Relaxed structures from a DFT study of the reaction Mo(CH2CHCHCH2)3* + O* → Mo(CH2CHCHCH2)2* + CH2CHCH(CH2)O* on Mo(110) precovered with 9.1 O per nm²

They can include metastable forms and reference structures, such as a clean host or a free molecule. Learned potentials proposed many of the starting structures, and made any amorphous part.

A slab (Mo100O16), relaxed in rev-vdW-DF2 with the first 50 atoms held:
116
Lattice="13.6343 0 0 -4.5448 12.8545 0 0 0 27.5" pbc="T T F"
Mo 0 0 6
Mo 2.727 0 6
Mo 5.454 0 6
Mo 8.181 0 6
Mo 10.907 0 6
Mo -0.909 2.571 6
Mo 1.818 2.571 6
Mo 4.545 2.571 6
Mo 7.272 2.571 6
Mo 9.998 2.571 6
Mo -1.818 5.142 6
Mo 0.909 5.142 6
Mo 3.636 5.142 6
Mo 6.363 5.142 6
Mo 9.089 5.142 6
Mo -2.727 7.713 6
Mo 0 7.713 6
Mo 2.727 7.713 6
Mo 5.454 7.713 6
Mo 8.181 7.713 6
Mo -3.636 10.284 6
Mo -0.909 10.284 6
Mo 1.818 10.284 6
Mo 4.545 10.284 6
Mo 7.272 10.284 6
Mo 0.909 1.286 8.226
Mo 3.636 1.286 8.226
Mo 6.363 1.286 8.226
Mo 9.089 1.286 8.226
Mo 11.816 1.286 8.226
Mo 0 3.856 8.226
Mo 2.727 3.856 8.226
Mo 5.454 3.856 8.226
Mo 8.181 3.856 8.226
Mo 10.907 3.856 8.226
Mo -0.909 6.427 8.226
Mo 1.818 6.427 8.226
Mo 4.545 6.427 8.226
Mo 7.272 6.427 8.226
Mo 9.999 6.427 8.226
Mo -1.818 8.998 8.226
Mo 0.909 8.998 8.226
Mo 3.636 8.998 8.226
Mo 6.363 8.998 8.226
Mo 9.089 8.998 8.226
Mo -2.727 11.569 8.226
Mo 0 11.569 8.226
Mo 2.727 11.569 8.226
Mo 5.454 11.569 8.226
Mo 8.181 11.569 8.226
Mo 5.455 0.006 10.439
Mo 8.173 0.003 10.435
Mo 10.874 0.009 10.426
Mo 7.276 2.549 10.443
Mo 4.54 2.585 10.429
Mo 3.621 5.149 10.425
Mo 6.353 5.114 10.427
Mo 9.061 5.147 10.422
Mo 11.786 5.179 10.441
Mo 4.521 10.256 10.436
Mo 2.722 0.044 10.478
Mo 13.598 0.058 10.479
Mo -0.918 2.619 10.454
Mo 1.815 2.611 10.486
Mo 9.995 2.576 10.469
Mo 0.901 5.159 10.458
Mo -0.006 7.715 10.483
Mo 2.73 7.693 10.46
Mo 5.466 7.691 10.527
Mo 8.138 7.725 10.493
Mo 10.861 7.745 10.479
Mo -3.649 10.349 10.451
Mo -0.917 10.301 10.474
Mo 1.809 10.276 10.457
Mo 7.233 10.3 10.518
Mo 5.449 3.768 12.531
Mo 6.351 1.229 12.557
Mo 9.085 1.201 12.62
Mo 8.161 3.807 12.586
Mo 10.79 4.037 12.558
Mo 2.578 11.537 12.646
Mo 5.242 11.473 12.61
Mo 3.613 1.24 12.675
Mo 0.784 1.373 12.721
Mo 11.742 1.57 12.695
Mo 2.741 3.81 12.68
Mo -0.098 4.037 12.704
Mo 7.293 6.216 12.661
Mo 4.559 6.339 12.661
Mo 1.842 6.403 12.741
Mo -0.947 6.528 12.67
Mo 9.961 6.575 12.667
Mo 0.869 8.987 12.72
Mo 3.608 8.969 12.661
Mo -1.863 9.094 12.745
Mo 9.098 9.35 12.666
Mo -0.093 11.556 12.658
Mo -2.857 11.696 12.713
Mo 7.964 11.829 12.736
Mo 6.587 8.783 13.123
O 10.743 0.116 13.707
O 8.413 7.634 13.691
O 2.293 2.205 13.84
O 5.092 9.868 13.815
O -0.563 2.422 13.894
O 1.39 4.754 13.871
O 5.967 7.063 13.935
O 0.469 7.335 13.893
O 3.294 7.284 13.873
O -2.292 7.425 13.88
O -0.418 9.979 13.9
O 2.311 9.979 13.857
O -3.134 10.069 13.936
O 7.743 10.185 13.938
O -1.342 12.505 13.882
O -4.185 12.621 13.908
